First-principles data

K2MnO3(311) surface (Cmcm) by r2SCAN+U → surface formation energy 0.6 J m⁻²
Ti3NbAl2(11-21) surface (P-3m1) by DFT-PBEsol → surface formation energy 2.4 J m⁻²
MgCuAs(100) surface (F-43m) by DFT-r2SCAN → surface formation energy 0.9 J m⁻²
YCuSeS (P3m1), (0001) surface by DFT-r2SCAN (remark: may be polar) → surface formation energy 0.5 J m⁻²
Nowotny–Juza LiMgAs(211) surface by DFT-r2SCAN (remark: perhaps lowered by a distortion) → surface formation energy 0.1 J m⁻²
CaMnC(001) surface (P4/nmm) by r2SCAN+rVV10 → surface formation energy 0.8 J m⁻²
BaNiZn2(010) surface (Cmcm), ISPIN = 1 by DFT-r2SCAN → surface formation energy 0.6 J m⁻²
Co5SiB2(001) surface (I4/mcm) by DFT-r2SCAN → surface formation energy 2.4 J m⁻²